First-principles data

Calculations on Ag2BaO2 [I4_1/amd] ((110) in-plane biaxial strain of +0.5%) with PW91 yield a volume of 19.4 Å³/atom.
Calculations on AlGaN2 [Pm] ((010) plane strained biaxially by +2.4%, remaining dimensions unchanged) with HSE06@PBE yield a calculated band gap of 3.78 eV.
Calculations on Al2PAs [P-4m2] with PBE yield a calculated smallest direct gap of 1.493 eV.
With PBE, we obtain for NbTaAsP [Cm] ((010) in-plane biaxial strain of -1.5%) a volume of 16.5 Å³/atom.
With SevenNet-l3i5+D3(BJ) (machine-learned potential), we obtain for Ti3Hf3N4O6 [Cm] a formation energy of -2.59 eV/atom.
Calculations on WAs2 [C2/m] with r2SCAN yield a volume of 17.0 Å³/atom.
With PBEsol, we obtain for Sb5GaN4As2 [P31m] (remark: without LO-TO splitting) a highest zone-center phonon of 559 cm-1.
With PBEsol, we obtain for CaAl2HfO6 [Imm2] (at 12 GPa) a calculated band gap of 4.10 eV.
With PET-MAD-S 1.6 (machine-learned potential), we obtain for In3GaP4 [Pmm2] (-1.5% biaxial strain in the (001) plane) an energy relative to the unstrained cell of 3.274 meV/atom and a mean in-plane stress, positive in tension of -1.467 GPa.
With PBEsol, we obtain for VNiTe4 [P2_1/m] (uniaxially strained by +1.2% along [010]) a density of states within about 0.4 eV of the Fermi level of 0.617 states/eV per atom, an energy relative to the unstrained cell of 0.422 meV/atom and a uniaxial stress, positive in tension of 0.507 GPa.
Calculations on FeTlK2F6 [Fm-3m] with PBE+U yield a volume of 19.2 Å³/atom.
Calculations on monoclinic TaLaO4 ([010] axis strained by +1%, remaining dimensions unchanged) with PET-OMAD-S (machine-learned potential) (remark: doubtful: it relaxed to a cell whose proportions differ from the given one's by over 8%) yield an energy relative to the unstrained cell of 0.956 meV/atom and a uniaxial stress, positive in tension of 1.972 GPa.